First-principles data

Q: What does rev-vdW-DF2 give for the reaction NiCp(NO)* → Ni(Cp)* + NO* on Ni(111)?
A: The Ni-N bond length in the transition state (breaking bond) is 2.29 Å, the ν‡ (magnitude of the imaginary frequency, fixed slab) is 296 cm-1, the net charge on the adsorbate at the saddle point (Bader partitioning) is -0.40 e and the zero-point energy contribution to the forward activation barrier is -0.04 eV.